At the SevenNet-0 (machine-learned potential) level, the (010) surface of niobium(V) oxide (Nb₂O₅) (space group Pmmn) (19.3 Å thick) shows a surface energy of 0.6 J/m2.
At the PET-MAD-S 1.6 (machine-learned potential) level, the (110) surface of AuLiGa (space group F-43m) (14.9 Å thick) shows a surface energy of 0.6 J/m2.
At the TPSS level, the (010) surface of ordered Ge₀.₅Sn₀.₅O₂ (space group Cmmm) (6.6 Å thick) (remark: doubtful: it includes the strain energy of another functional's geometry) shows a surface energy of 0.9 J/m2.
At the DFT-LDA level, the (100) surface of FeNiB₂ (space group Pmn2₁) (7.7 Å thick) (remark: doubtful: it includes the strain energy of another functional's geometry) shows a surface energy of 3.7 J/m2.
At the DFT (PBE) level, the (100) surface of white tin (tin) (11.9 Å thick) shows a surface energy of 0.4 J/m2. In the lab, Sn (I41/amd) shows a mean surface energy of 0.69 J/m².
According to DFT (r2SCAN), the (100) surface of LaRhGe3 (space group I4mm) (8.9 Å film) (remark: doubtful: it includes the strain energy of another functional's geometry) has a surface energy of 1.1 J/m2.
According to DFT (PBEsol), the (10-10) surface of NiAs-type chromium monotelluride (space group P6₃/mmc) (3.5 Å thick) has a surface energy of 0.6 J/m2.
According to EAM (force field), the (010) surface of AgAl3 (space group R-3m) (7.2 Å film) has a surface energy of 1.1 J/m2.
According to DFT-LDA, the (11-20) surface of In₅NAs₄ (space group R3m) (6.3 Å thick) (remark: doubtful: it includes the strain energy of another functional's geometry) has a surface energy of 0.6 J/m2.
At the DFT (PBEsol) level, the (001) surface of C49 titanium disilicide (space group Cmcm) (7.1 Å thick) shows a surface energy of 1.9 J/m2.
At the r²SCAN+rVV10 level, the (100) surface of Tl₂CdSnTe₄ (space group I-42m) (13.0 Å thick) (remark: doubtful: it includes the strain energy of another functional's geometry) shows a surface energy of 0.3 J/m2.
At the SevenNet-0 (machine-learned potential) level, the (010) surface of ordered In₀.₂Ga₀.₈P₀.₂Sb₀.₈ (space group Cm) (8.6 Å thick) shows a surface energy of 0.3 J/m2.
At the MACE-MPA-0 (machine-learned potential) level, the (100) surface of PtNiSi₂ (space group Pmn2₁) (5.2 Å thick) shows a surface energy of 1.6 J/m2.
According to SevenNet-l3i5 (machine-learned potential), the (001) surface of β-cobalt (15.6 Å thick) has a surface energy of 2.1 J/m2. Experimentally, Co (Fm-3m) has a mean surface energy of 2.282 J/m² (high temperature, near melting point).
According to DFT-LDA, the (110) surface of chalcopyrite zinc germanium arsenide (5.9 Å thick) has a surface energy of 0.8 J/m2.
At the DFT (PBE) level, the (110) surface of B2 TiZn (space group Pm-3m) (6.6 Å thick) (remark: doubtful: it includes the strain energy of another functional's geometry) shows a surface energy of 1.8 J/m2.